| crystal | space group | system | theory | remark | result |
|---|---|---|---|---|---|
| SiO₂-on-GaN heterostructure with (11̄00) substrate orientation | - | Ga atom (bonded to 3 N at 1.96 to 1.97 Å and 1 Ga at 2.85 Å; 1.9 Å from the defect's centre; 3.7 Å into the GaN from the interface) at an N vacancy (charge 0; spin moment 1 μB; 4.4 Å into the GaN from the interface) in a stack | r²SCAN ΔSCF on HSE06 geometries | atoms' shifts narrowly missed their lab check; one small model of the interface; the mean of any spin-split line | shift in the gallium 2p core-electron binding energy from its mean inside the pristine GaN -0.25 eV |
| Rh(acac)(CO)2 adsorbed on Rh(211) precovered with 7.9 NH per nm² | - | 1.78 nm² cell, acac: acetylacetonate | RPBE//rev-vdW-DF2 | the same calculation in rev-vdW-DF2 missed its lab check on clean surfaces | adsorption energy E_ads (negative = bound) 0.01 eV |
| Nb₅B₆ | Cmmm | a < b setting | PBEsol | not checked against measurements | ħ²ω_p² (Drude, E ∥ a) 27.4 eV²; squared Drude plasma frequency (ħω_p)² along b 25.6 eV²; c-axis Drude plasma energy squared 22.6 eV² |
| TaN(100) (cubic, clean, distorted) | - | In atom (bonded to 3 C, and to N of the surface) of intact adsorbed InMe3, adsorbed at a surface density of 0.65 × 10¹⁴ per cm² | r²SCAN on r²SCAN+rVV10 geometries | the thin slab distorts; the surface is metastable, as it has a lower form; at best metastable, as a reacted form is lower | atoms-in-molecules (AIM) charge on In in the ground state 1.25 e; Bader charge on In in the core-hole state, including the charge of the hole 1.55 e; number of electrons gained by the adsorbate on core-hole formation from Bader analysis, which overestimates the charge transfer 0.51 |
| hydroxylated hexagonal La₂O₃(0001) surface with 10.0 OH/nm² | - | reaction O-H* + O-Ta(NtBu)(NEt2)2* → (O)2Ta(NtBu)(NEt2)* + HNEt2 (later ligand exchange; following O-H* + Ta(NtBu)(NEt2)3 → O-Ta(NtBu)(NEt2)2* + HNEt2; the grafted Ta is bonded to one O and one OH of the surface), 1.20 nm² slab cell | r²SCAN+rVV10 | other bonds change too | Bader net atomic charge on the reacting O atom, transition state -1.36 e; Bader net atomic charge on the reacting H atom, transition state 0.52 e; Bader net atomic charge on the reacting Ta atom, transition state 2.68 e; Bader net atomic charge on the reacting N atom, transition state -1.21 e |
| Ge | Fd-3m | interstitial N at the perfect screw dislocation, Burgers vector 1/2⟨110⟩, line along ⟨110⟩, core structure: glide set, reconstructed with a double period, one defect per 16.1 Å of line | r2SCAN | - | dNN(N), bulk, q = -1 1.78 angstrom; net charge on the nitrogen atom from Löwdin population analysis, for the bulk defect with total charge -1 -0.87 e |
| PbZrO3 | Pbam | interstitial N | HSE06 | a lower state may be missing; the host's gap is unsure; the guest may have taken a host atom's site; this method missed its lab check | charge-state transition level (-/3-) referenced to the VBM 2.49 eV; charge-state transition level (-/3-) under the CBM 1.43 eV |
| an antiparallel bilayer of GaSe-type InS on ZrSe2 sliding from AbC AccA to AbC BaaB stacking | - | sites lettered from the bottom, anions in capitals, strained to a common lattice | optB86b-vdW | not checked against measurements | unit cell length a 3.814 angstrom; change in the electrostatic potential jump, upper minus lower vacuum -58.4 mV; 2D ferroelectric polarization (half the magnitude of the out-of-plane dipole change per area on switching) 0.259 pC/m |
| reaction Hf(CH3O)(MeCp)2(NH2)* → Hf(MeCp)2(NH2)* + CH3O* on Hf/N-terminated HfN(100) | - | - | r²SCAN+rVV10//rev-vdW-DF2 | the same calculation in rev-vdW-DF2 missed its lab check | transition-state energy relative to the adsorbed reactant 1.26 eV |
| GaAlAs₂ (P-4m2) at a substitutional Cd doping level of 1.4×10²¹/cm³ (12.5% of Ga positions) | - | ordered alloy supercell, periodic charge-neutral doping, pristine r2SCAN lattice constants | r2SCAN | not checked against measurements | SOC correction to EV − EF in a rigid-band model of the pristine host at equal hole density 0.094 eV |
| a-SiO_x with x = 1.5 (simulation cell: Si₄₄O₆₆) | - | reaction Si-O + H2 → Si-H + H-O of one molecule with one Si-O bond, at one 1.65 Å bond picked for a low product, with the attacked Si bonded to 2 O and 2 Si, and the leaving O to 2 Si at an angle of 153° to the bond | r²SCAN on r²SCAN+rVV10 geometries | barely checked against measurements; the glass is a bond-switching model; probably about 0.2 eV too low, to judge by coupled cluster on molecules | transition-state energy relative to the gas-phase molecule and pristine glass 2.13 eV; activation energy Ea from the lowest-energy pre-reaction state at the bond 2.00 eV |
| Rh-substituted Al₃Ti(110) (Al-terminated, one Al → Rh, site depth 4.0 Å) | - | off-site relaxation of Rh | RPBE on rescaled rev-vdW-DF2 geometries | the same calculation in rev-vdW-DF2 missed its lab check on pure metals | Rh_Al defect formation energy with chemical potentials from solid Rh and solid Al 0.32 eV |
| HfS2 (P-3m1) with V on 11.1% of the Hf sites (1.7×10²¹ cm⁻³) | - | bulk layered crystal, periodic array of neutral dopants, at the undoped r2SCAN+rVV10 lattice, no spin-orbit coupling | LAK on r²SCAN+rVV10 geometries | not checked against measurements; one dopant per cell can't show mixed charge states | number of free charge carriers in the host bands per impurity atom 0.00 |
| β-Ga₂O₃ | C2/m | O-Sn pair (Oᵢ–Sn(Ga)), charge 0, spin 1/2, on the Ga site with 6 O at a mean 2.00 Å, about C1 symmetry, nucleus: O with 2 Ga at 1.86 to 1.91 Å, 1 Sn at 2.05 Å and 1 O at 2.11 Å, 2.11 Å from the atom with the most spin | PBEsol on HSE06 geometries | this charge is never the stable one | ¹⁷O hyperfine coupling (Axx + Ayy + Azz)/3 -31.9 MHz; uniaxial hyperfine constant b of the oxygen-17 nucleus (A∥ = a + 2b) -40.1 MHz; CQ(¹⁷O) 1.92 MHz; Voronoi atomic spin population ρ 0.230 electrons |
| surface step Al(N(CH₃)₂)Cl* → AlCl* + N(CH₃)₂* on ZrAl₃(110) (D023 structure, Al-terminated) | - | - | rev-vdW-DF2 | this method missed its lab check | transition-state energy relative to the adsorbed reactant 0.90 eV |
| rearranged form of bare monoclinic HfO2(001), then modified (added HCl: 0.9 per nm²) | - | recoil ejection of OH from the surface, OH with 2 O-Hf bonds to the surface given a translational kick straight out along the normal, its O starting 0.94 Å under the highest atom, in a 1.06 nm² cell at 0 K | r²SCAN molecular dynamics | not checked against measurements | outward translational energy of desorbed OH (estimated, 7.646 eV recoil) 0.15 eV; outward translational energy of desorbed OH (estimated, 9.163 eV recoil) 2.04 eV |
| splitting of surface-bound CH₃CHCH into surface-bound CH₂CHCH and one hydrogen adatom on the nickel/silicon-terminated (010) face of NiSi (b the shortest axis, c the longest) | - | - | r²SCAN+rVV10//rev-vdW-DF2 | not checked against measurements | reaction energy for separately adsorbed reactants and products -0.30 eV |
| protolytic elimination of HCl from WOCl₄ + HBr to form WOBrCl₃ in the gas phase | - | - | ωB97X-D3(BJ) | - | 298 K reaction entropy at 1 bar 10.4 J/(mol K); zero-point energy correction to the reaction enthalpy 0.5 kJ mol⁻¹ |
| 2H-WS2 | P63/mmc | vacancy of W next to interstitial H, 2H polytype, at the measured lattice, charge -1, Cs symmetry | r2SCAN | the ground state's spin is unsure | length of the defect's H-S bond 1.353 angstrom; total spin magnetic moment 2 Bohr magnetons |
| sapphire (Al₂O₃) | - | Ru in an interstitial position (Ruᵢ), charge +1, spin 1/2, about Ci symmetry, nucleus: Al with 6 O at 1.81 to 2.13 Å and 1 Ru at 2.24 Å, 2.24 Å from the atom with the most spin, mean of 2 alike | PBEsol on HSE06 geometries | the isotropic part lacks core polarization | isotropic hyperfine parameter a for ²⁷Al -10.1 MHz; ²⁷Al anisotropic hyperfine constant b (A∥ = a + 2b) 1.05 MHz |
| C | Fd3̄m | Nb at a substitutional site (Nb(C)), charge 0, spin 1/2, about D2d symmetry, nucleus: C with 4 C at 1.49 to 1.56 Å, 2.6 Å from the atom with the most spin, mean of 8 alike | PBEsol on HSE06 geometries | - | isotropic HFCC for ¹³C 40.4 MHz; b(¹³C) (where A∥ = a + 2b) 1.79 MHz; Voronoi atomic spin population ρ 0.017 electrons |
| gas-phase oxidative addition CuCp + CH4 → CuH(CH3)Cp | - | - | ωB97X-D3(BJ) | a species has a lower, rearranged form; a species is a high-lying triplet, not what would really form | r(C···H) in the product (cleaved bond) 2.82 angstrom; Mayer bond order of the broken C-H bond in the product 0.02; distance between the newly bonded Cu and C atoms in the product 1.99 angstrom; Mayer bond order (MBO) of the newly formed Cu–C bond in the product 0.82; distance between the newly bonded Cu and H atoms in the product 1.57 angstrom; Mayer bond order (MBO) of the newly formed Cu–H bond in the product 0.79 |
| amorphous InGaO_x (In/Ga = 3/1) | - | 108 O atoms, melt-quench model no. 7, without defects | r2SCAN | not checked against measurements; a learned potential made the glass | SD over atoms of the O 1s chemical shift (initial state) 0.30 eV; initial-state min(EB) − ⟨EB⟩ for O 1s -0.90 eV; maximum initial-state O 1s binding-energy shift relative to the mean over these atoms 0.94 eV |
| the gas-phase dissociation SiCl3(hfac) → SiCl3 + hfac | - | hfac: hexafluoroacetylacetonato | r²SCAN-D4//ωB97X-D3(BJ) | not checked against measurements | bond cleavage energy at 0 K 3.91 eV |
| an N vacancy with added 2 F near the interface of Si2N2O on Si(001) | - | 0.2 Å into the Si from interface 1 | r2SCAN | one site in one model; one charge is only metastable; the same calculation in HSE06 missed its lab check | defect level (+3/+2) above EV of silicon -0.24 eV |
| 2×1-reconstructed (001) face of Si₀.₅Ge₀.₅ otherwise covered with hydrogen | - | band of the rock of SiH3 bonded to Si (mixed with the motion of the slab's own bonds; 4 modes per cell) at the reacting site after the step Si2H6(g) → SiH3* + SiH3* (at the two atoms of one dimer (bare Si and bare Si)), lateral cell size 2.5 nm² | r²SCAN+rVV10 | not checked against measurements; the product may have lower forms | per-cell infrared absorption intensity for light polarized normal to the surface 0.9 km/mol |
| gaseous TiF4(NH3) | - | name: amminetetrafluorotitanium | binary-encounter-Bethe (BEB) theory on G0W0 levels//ωB97X-D3(BJ) | not checked against measurements | total electron ionization (EI) cross-section maximum 11.0 Å²; electron kinetic energy at the ionisation cross-section peak (E_peak) 108 eV |
| Sb_4 cluster on Ru(0001) fully covered with H occupying the fcc hollow sites | - | most stable configuration found, no reaction with the surface | r²SCAN+rVV10 | this method missed its lab check; includes the adatoms' reaction with the surface's H | energy released per atom when isolated adatoms aggregate into the cluster (positive if exothermic) -0.14 eV; ΔE for detaching one adatom to infinite separation on the surface -0.33 eV |
| the reaction Si3H8* → SiH3SiH2SiH2* + H* on Si-terminated MnP-type RhSi(011) (axes b < a < c) precovered with 4.4 PF3 per nm² | - | 1.58 nm² cell | RPBE//rev-vdW-DF2 | the saddle has no imaginary mode on a rigid slab; the clean surface was searched harder than the layer; it binds differently on the clean surface | transition-state energy relative to that on the clean surface, both referenced to the gas phase 0.79 eV |
| an O vacancy near the interface of orthorhombic Hf0.5Zr0.5O2(100) on amorphous SiO2 | - | 1.8 Å into the orthorhombic Hf0.5Zr0.5O2 from interface 1 | TASK | one site in one model; the defect moves or rebonds away from this site; the same calculation in HSE06 missed its lab check | ε(+2/0) − E_VBM (orthorhombic Hf₀.₅Zr₀.₅O₂) 4.54 eV |
| monoclinic (P21/c) ZrO2 with Mg on 6.25% of the cation sites and W on 6.25% of the cation sites | - | stress-free, one quasi-random Zr28Mg2W2O64 cell | PBEsol | - | mean static dielectric constant at fixed strain 21.7; lowest principal low-frequency permittivity at constant strain, electronic plus ionic 17.5; intermediate principal static dielectric constant (strain-clamped) 22.8; largest principal static dielectric constant at fixed strain 24.7 |
| GaF₃(011̄2) surface at its five-coordinated site | - | reaction Ga(OiPr)2* + F* → Ga vacancy + GaF(OiPr)2(g) at a top Ga atom (originally bonded to 5 F), lateral cell area of 2.01 nm² | ωB97M-V//r²SCAN+rVV10 | not checked against measurements; a state may be metastable | ΔE_des of the etch product 4.96 eV |